1. Ga_As defect near the Al$_2$O$_3$/In$_{0.5}$Ga$_{0.5}$As(001) interface with cation termination, 2.6 Å deep in In$_{0.5}$Ga$_{0.5}$As, measured from interface 1 (upper cation-terminated (001) face of In$_{0.5}$Ga$_{0.5}$As against Al$_2$O$_3$), 2 Ga + 2 In neighbours: TASK (remark: one site in one model; a metastable level in HSE06; includes a wider rearrangement of the stack; not converged with the cell's size; its depth differs with its charge; the same calculation in HSE06 missed its lab check) +2/+1 CTL relative to the In$_{0.5}$Ga$_{0.5}$As VBM 0.48 eV
2. As vacancy near the pseudomorphic In$_{0.5}$Ga$_{0.5}$As/InP(001) interface, z = 9.6 Å into In$_{0.5}$Ga$_{0.5}$As, with z = 0 at interface 2, site surrounded by 2 Ga and 2 In nearest neighbours: TASK (remark: one site in one model; a metastable level in HSE06; not converged with the cell's size; the same calculation in HSE06 missed its lab check) 0/-1 CTL relative to the In$_{0.5}$Ga$_{0.5}$As VBM 0.68 eV